Calculated properties

* beta-Si3N4, sulfur substitutional on nitrogen, charge -2, spin 1/2, on the N site with 3 Si at a mean 1.74 Å, about C1 symmetry, nucleus: Si with 3 N at 1.77 to 1.85 Å and 1 Si at 2.44 Å, 3.03 Å from the atom with the most spin: DFT-HSE06 (remark: this charge is never the stable one) integrated spin magnetization in the atom's Voronoi volume 0.082 electrons, net s-electron spin within the atom's projector augmented-wave sphere 0.003 electrons, p-projected spin magnetization within the atom's PAW sphere 0.015 electrons, atomic d spin population ρd (PAW sphere) 0.013 electrons
* amorphous ternary oxide containing indium and gallium in a mole ratio of 1 to 2, In atom (bonded to 6 O at 2.17 to 2.26 Å), quenched, defect-free, sample ID 2: r2SCAN with semicore states (remark: such values missed their lab check, which had only other elements; a learned potential made the glass) nuclear quadrupole interaction constant C_Q(¹¹⁵In) 154 MHz
* peroxy linkage formed by self-trapped holes (charge state +2) in an amorphous oxide of In and Zn in the atomic ratio 1:2, on atoms within a few Å of an O site at the top of the valence band, originally bonded to Zn at 1.89 Å, Zn at 2.00 Å, In at 2.17 Å, In at 2.51 Å, Fermi level at the conduction band minimum, against the perfect film: DFT-r2SCAN (remark: a learned potential made the glass; not checked against measurements, and a related check on crystals missed; one site in one model; includes a lasting rearrangement of the glass; the holes would rather be in the valence band) defect formation energy, q = +2 2.41 eV
* MgO, iron interstitial defect, each chemical potential set to the energy per atom of the pure element: r2SCAN with HSE06 band edges (remark: a lower state may be missing; not checked against measurements) formation energy with the Fermi level at midgap 8.18 eV, thermodynamically stable charge state at EF = E_VBM + Eg/2 2 e
* gas-phase reaction Hf(NMe2)3(StBu) → Hf(NMe2)3(SH) + Me2C=CH2: r2SCAN-D4//PBE0-D3(BJ) (remark: not checked against measurements) enthalpy of activation at 298 K (one step) 188.1 kJ/mol
* the reaction iPr-amd* + O* → CH3CH(CH2)NC(CH3)NCH(CH3)CH3* + OH* on Co(0001), iPr-amd: N,N'-diisopropylacetamidinate: harmonic transition-state theory on optB88-vdW//rev-vdW-DF2 (remark: the same calculation in rev-vdW-DF2 missed its lab check on barriers) lg(kf/s⁻¹) at 200 °C, site-normalised, unit coverages -3.1, lg(kf/s⁻¹) at 300 °C, site-normalised, unit coverages -0.5, lg(kf/s⁻¹) at 400 °C, site-normalised, unit coverages 1.4, log₁₀(k_−1/s⁻¹), reverse step, per site with θ = 1 for each reacting adsorbate, T = 300 °C 2.3
* Al(C2H5)(CH3O)* → Al(CH3O)* + C2H5* on Al-terminated Al3Ta(110): rev-vdW-DF2 (remark: this method missed its lab check) ETS − EIS, with the adsorbed reactant as initial state 0.98 eV
* slab model of the antipolar orthorhombic Pbca ZrO2 (100) surface (free-standing, 6 cation layers), top and bottom surfaces each with 1 NH3 added per 27 Å², Miller indices of the 10.1 × 5.3 × 5.1 Å cell: r2SCAN+rVV10 (remark: not checked against measurements) ECoN in cation layer 1 from the surface (mean of both sides) 6.0, ECoN in cation layer 2 from the surface (mean of both sides) 6.8, ECoN in cation layer 3 from the surface (mean of both sides) 6.9
* TiN (Fm-3m), vacancy-assisted zinc migration, replacing nitrogen, with a nitrogen-site vacancy as its partner: DFT-r2SCAN (remark: not checked against measurements; activation energies built on it missed their lab check) barrier to long-range 3D migration 2.86 eV, E_saddle,max (solute hops) − E_min (solute–vacancy pair) 2.18 eV
* SiO2/4H-SiC (polar faces, model 4), Si vacancy (charge -3; spin moment 1 μB; 3.9 Å into the 4H-SiC from the interface at the C face (000-1) of 4H-SiC; nearest its centre are C at 2.0 Å, C at 2.1 Å and C at 2.1 Å) in a stack: PBEsol on HSE06 geometries (remark: atoms' shifts narrowly missed their lab check; one small model of the interface) initial-state Si 2p binding-energy shift caused by the defect (mean over 2 atoms 3.1 Å from the defect's centre, the 3rd highest in value of 3 sorts there) -1.60 eV, initial-state Si 2p binding-energy shift caused by the defect (mean over 2 atoms 3.1 Å from the defect's centre, the 2nd highest in value of 3 sorts there) -1.46 eV, initial-state Si 2p binding-energy shift caused by the defect (mean over 2 atoms 3.1 Å from the defect's centre, the highest in value of 3 sorts there) -1.25 eV, initial-state shift in the 1s binding energy of one carbon atom caused by the defect centered 3.3 Å away -1.44 eV
* F atom transfer from adsorbed SiFN(CH3)2 to the Si-terminated C54-TiSi2(111) surface, leaving SiN(CH3)2*: harmonic transition-state theory on optB88-vdW//rev-vdW-DF2 (remark: the same calculation in rev-vdW-DF2 missed its lab check on barriers) base-10 logarithm of the forward reaction rate constant in s⁻¹ at 200 °C 5.5, base-10 logarithm of the forward reaction rate constant in s⁻¹ at 300 °C 7.0, base-10 logarithm of the forward reaction rate constant in s⁻¹ at 400 °C 8.1, log₁₀(k_−1/s⁻¹), reverse step, per site with θ = 1 for each reacting adsorbate, T = 300 °C 9.7
* AsS⁺ formation from gas-phase AsS2 (e⁻ + AsS2 → AsS⁺ + S + 2e⁻): ωB97M-V//ωB97X-D3(BJ) (remark: not checked against measurements) thermochemical threshold Eth(0 K) 10.36 eV
* near-interfacial V_O center in the Al2O3 (amorphous)/β-Ga2O3(-201) stack, 6.0 Å into the β-Ga2O3 from interface 2, at a site bonded to 4 Ga: DFT-HSE06 (remark: one site in one model) net spin polarization N↑ − N↓ in charge state +1 1 Bohr magnetons, closest Ga–Ga distance across the vacancy at charge +1 3.17 angstrom, largest Hirshfeld-projected spin on any one atom, an Ga atom, charge state +1 0.17 Bohr magnetons
* single Ir adatom on Ir(111) with 25% of the surface-layer atoms replaced by Mo: DFT-PBEsol (remark: not checked against measurements; the added element's arrangement is assumed) adatom migration barrier for hopping in the most favorable direction 0.864 eV
* process AlHBr(g) + e⁻ → AlH(g) + Br⁺(g) + 2e⁻: B2GP-PLYP-D3(BJ)//ωB97X-D3(BJ) (remark: not checked against measurements) thermochemical threshold Eth(0 K) 14.67 eV
* a Ga vacancy with added 2 H near the interface of amorphous Al2O3 on amorphous InGa3Zn2O8, 2.2 Å into the amorphous InGa3Zn2O8 from interface 1: DFT-r2SCAN (remark: one site in one model; one charge is only metastable; the glass itself may hold the carrier; includes a wider rearrangement of the stack; the same calculation in HSE06 missed its lab check) (+3/+2) charge transition level above the VBM of amorphous InGa3Zn2O8 -0.01 eV
* gas-phase reaction VOCl3 → VOCl2 + Cl: CCSD(T)//PBE0-D3(BJ) bond dissociation enthalpy at 298 K 318.8 kJ/mol
* 4H-SiC (P63mc), Mg on Si's site next to a vacancy of C, 4H polytype, charge -1, spin 1/2, on the hexagonal site of C and the quasi-cubic site of Si, about Cs symmetry, nucleus: C with 4 Si at 1.88 to 1.91 Å, 1.88 Å from the atom with the most spin: DFT-HSE06 ¹³C hyperfine A-tensor eigenvalue closest to zero 14.0 MHz, principal ¹³C hyperfine coupling constant of intermediate magnitude 14.1 MHz, ¹³C hyperfine tensor eigenvalue with the largest absolute value 28.5 MHz, core contribution to A_iso(¹³C) -4.18 MHz
* Mn_4 cluster on 1L-WS2, minimum-energy surface-parallel geometry: r2SCAN+rVV10 closest Mn···Mn contact within the cluster 2.71 angstrom, nearest-neighbor distance to a surface S atom 2.42 angstrom, sum of the Bader charges of the cluster atoms 1.66 e, total Hirshfeld spin moment of the cluster 8.3 Bohr magnetons, cluster–substrate binding energy excluding the relaxation of the detached cluster (positive = bound) 2.61 eV
* a-HfO2 with a surface OH coverage of 6.7 per nm², tetrakis(dimethylamido)hafnium adsorbed on a full inhibitor layer of hexanethiol (bound by HexSH + OH* → C6H13S* + H2O; 4.2 per nm²), 1.19 nm² periodic slab model: r2SCAN+rVV10 (remark: not checked against measurements; one patch of a glass that a learned potential made) molecular ΔE_ads (negative for binding) -0.74 eV
* c-In2O3, zinc substitutional on indium, charge +1, spin 1, on the In site with 6 O at a mean 2.19 Å, about C2 symmetry, nucleus: In with 6 O at 2.11 to 2.25 Å, 4.36 Å from the atom with the most spin, mean of 2 alike: DFT-HSE06 (remark: a lower, rearranged state exists; the isotropic part lacks core polarization) smallest-magnitude principal component of the indium-115 hyperfine interaction -12.8 MHz, principal ¹¹⁵In hyperfine coupling constant of intermediate magnitude -13.9 MHz, ¹¹⁵In HFC tensor principal value of greatest magnitude -14.1 MHz
* the gas-phase dissociation IrF(NH2)⁺ → Ir(NH2) + F⁺: ωB97M-V//ωB97X-D3(BJ) (remark: not checked against measurements) dissociation energy at 0 K 13.07 eV
* gas-phase reaction MgCp2 + HF → MgCpF + CpH: ωB97M-V//PBE0-D3(BJ) (remark: not checked against measurements) reaction enthalpy at 298 K -26.0 kJ/mol, ΔrG (298 K, 1 bar) -36 kJ/mol, ΔrG (500 K, 1 bar) -44 kJ/mol, ΔrG (700 K, 1 bar) -51 kJ/mol
* clean Cu(110) surface after uptake of 16.7 S atoms/nm², reaction S(g) → S(surface), in-plane supercell area: 0.72 nm2: RPBE//r2SCAN+rVV10 (remark: r2SCAN+rVV10 missed its lab check; a rebuilt layer, which a real surface needn't reach) mean ΔE_rxn from zero up to this coverage -3.44 eV
* a-WO3 with 4.1 OH/nm² (W native oxide model), H2O adsorbed on a full inhibitor layer of acetic acid (bound by AcOH + OH* → C2H3O2* + H2O; 3.4 per nm²), 1.46 nm² surface unit cell, gas-phase pressure of 10 Pa: transition-state theory on optB88-vdW//r2SCAN+rVV10 (remark: r2SCAN+rVV10 missed its lab check on layers' densities and losses; one patch of a glass that a learned potential made) log10 θeq of the intact molecule at 250 °C, neglecting reactions -4.7
* Si(100)-(2×1), with one H on each dimer atom, reaction Si-H* + SiH3Cl → Si-Cl* + SiH4, 1.18 nm² cell, gas at 10 Pa: transition-state theory on optB88-vdW//r2SCAN+rVV10 (remark: r2SCAN+rVV10 missed its lab check on sticking probabilities) base-10 logarithm of the per-site net rate in s⁻¹ at 150 °C, assuming no competing reactions -14.5, base-10 logarithm of the per-site net rate in s⁻¹ at 250 °C, assuming no competing reactions -11.4, base-10 logarithm of the per-site net rate in s⁻¹ at 350 °C, assuming no competing reactions -9.3, base-10 logarithm of the per-site net rate in s⁻¹ at 450 °C, assuming no competing reactions -7.7
* a-In–Ga–Zn–O with cation ratio In:Ga:Zn = 10:1:1, Ga atom (bonded to 5 O; 3.44 Å from the defect) at an O vacancy (charge +2; the missing O was bonded to 3 In and 1 Zn; nearest metals Zn at 2.1 Å, In at 2.2 Å, In at 2.3 Å, In at 2.3 Å and Ga at 3.4 Å): LAK on r2SCAN geometries (remark: such values missed their lab check; a learned potential made the glass) ⁷¹Ga C_Q -5.9 MHz
* In2IrLi (Fm-3m), r2SCAN lattice parameters and atomic positions: LAK + Boltzmann transport with a constant relaxation time (remark: the same calculation in r2SCAN missed its lab check on Hall coefficients for a constant mean free path) ordinary Hall effect (OHE) coefficient at 295 K (weak field, negative for electrons) 1.31 ×10⁻¹⁰ m³/C
* elementary step Ru(CH3)F4(ads) + H(ads) → RuF4(ads) + CH4(ads) on the Al-terminated (100) surface of RuAl: rev-vdW-DF2 (remark: the saddle is only one stage's, and another may be higher; a much lower path may exist; DFT didn't follow the whole path) breaking Ru-C bond distance at the TS 2.20 angstrom, TS C···H distance (bond formation) 1.57 angstrom, transition-state imaginary-mode wavenumber with immobile slab atoms, sign dropped 471 1/cm, q_ads(TS), net Bader charge -2.50 e, ΔE_ZPE‡ for the forward reaction 0.04 eV
* single Ta-for-Co substitution 2.1 Å under the mixed Al–Co termination of CoAl(110): r2SCAN+rVV10 on rescaled rev-vdW-DF2 geometries (remark: the same calculation in rev-vdW-DF2 missed its lab check on pure metals; the slab may have a lower magnetic state; reference state: run without spin, though it may be magnetic) solute segregation energy (zero at the corresponding site 4.1 Å deep, negative where this site is more stable) -1.73 eV
* InP (F-43m), under (110)[1-10] shear, all other stress components relaxed: RPBE true shear stress τ at γ = 21% 3.70 GPa, true shear stress τ at γ = 24.5% 4.12 GPa, true shear stress τ at γ = 28% 4.51 GPa, true shear stress τ at γ = 31.5% 4.84 GPa, true shear stress τ at γ = 35% 5.13 GPa, true shear stress τ at γ = 38.5% 5.27 GPa
* [Mg(H2O)6]2+ in water, oct., spin mult. 1: B3LYP-D4/C-PCM with 12 explicit outer waters average Mg–O distance to the coordinated water molecules 2.101 angstrom, mean count of donated hydrogen bonds to outer-sphere water 10.7, mean H-bond count with outer waters (solute as acceptor) 3.7